Relaxed structures from a DFT study of a free-standing 0.87 nm diameter [100] nanowire of Ru2Si (Pnma); 24 atoms per repeat

They can include metastable forms, forms that only their symmetry keeps from distorting, and reference structures, such as a clean host or a free molecule. Many lattices were held, and may come from another functional.

A wire (16 Ru and 8 Si atoms), relaxed in PBEsol:
24
Lattice="5.2693 0 0 0 19.1 0 0 -9.55 16.5411" pbc="T F F"
Ru 5.222 5.825 4.899
Ru 2.67 5.414 4.969
Si 3.491 3.234 5.769
Ru 0.699 3.443 5.918
Si 3.897 7.556 6.037
Ru 1.356 7.541 6.05
Si 1.592 1.506 7.012
Ru 4.202 5.309 7.042
Si 1.464 5.367 7.005
Ru 4.235 1.446 7.168
Ru 2.571 3.455 8.051
Ru 0.216 7.203 8.271
Ru 2.851 7.203 8.27
Ru 5.206 3.455 8.491
Ru 1.6 1.446 9.373
Si 4.227 1.506 9.529
Ru 1.567 5.309 9.5
Si 4.099 5.367 9.536
Ru 3.991 7.541 10.491
Si 1.263 7.556 10.504
Ru 3.333 3.443 10.623
Si 0.857 3.234 10.773
Ru 0.036 5.414 11.572
Ru 2.587 5.825 11.642

A wire (16 Ru and 8 Si atoms), relaxed in r2SCAN:
24
Lattice="5.2693 0 0 0 19.1 0 0 -9.55 16.5411" pbc="T F F"
Ru 5.216 5.83 4.883
Ru 2.672 5.409 4.953
Si 3.496 3.229 5.778
Ru 0.704 3.421 5.897
Ru 1.36 7.559 6.044
Si 3.888 7.573 6.001
Si 1.591 1.501 7.015
Ru 4.207 5.323 7.039
Si 1.456 5.363 6.979
Ru 4.215 1.422 7.165
Ru 2.562 3.454 8.048
Ru 2.882 7.215 8.249
Ru 0.247 7.215 8.292
Ru 5.197 3.455 8.493
Ru 1.58 1.422 9.376
Si 4.226 1.501 9.526
Ru 1.573 5.323 9.502
Si 4.091 5.364 9.562
Si 1.253 7.573 10.54
Ru 3.994 7.559 10.497
Ru 3.339 3.421 10.644
Si 0.862 3.229 10.763
Ru 0.038 5.409 11.588
Ru 2.582 5.83 11.659
